Formula & Space group & System & Method & z_max − z_min of the non-H nuclei in the slab [Å] & Shortest distance between non-H atoms [Å] \\
\hline
zinc-blende SiGe & F-43m & (110) surface, 7.9 Å film, hydrogen-capped & DFT (PBEsol) & 5.822 & 2.382 \\
Ge & Ia-3 & (110) surface, 4.9 Å film, hydrogen-capped & DFT-LDA & 4.640 & 2.391 \\
SnGe & R-3m & (0001) surface, 21.2 Å film, hydrogen-capped & DFT (PBEsol) & 18.23 & 2.456 \\